Calculated properties

| compound | symmetry | functional | bulk modulus B [GPa] |
|---|---|---|---|
| NaSrP | P4/nmm | GGA-PBEsol | 26 |